DFT results

Cd6Fe (Cmcm) / DFT (PBEsol) / density of states N(E) averaged over approximately EF ± 0.4 eV 0.599 states/eV per atom / spin polarisation in the vicinity of the Fermi level -49.45 % / largest atomic spin magnetic moment 2.224 Bohr magnetons
Al2Cu4NiTi (Pmmm), neutral Ni_Ti, 32 atoms/cell / r2SCAN+rVV10 / density of states N(E) averaged over approximately EF ± 0.4 eV 0.505 states/eV per atom
CoIr2Ru (I-4m2), neutral V_Ir (site 1 of 2), 32 atoms/cell / DFT (r2SCAN) / average outward displacement of the defect's nearest neighbors -0.046 Å / largest displacement of a host atom 0.060 Å
SnZrS4 (P21), vanadium-on-zirconium substitution, site fraction 1/4 / WC / cell spin magnetic moment 1 Bohr magnetons / largest atomic spin magnetic moment 0.964 Bohr magnetons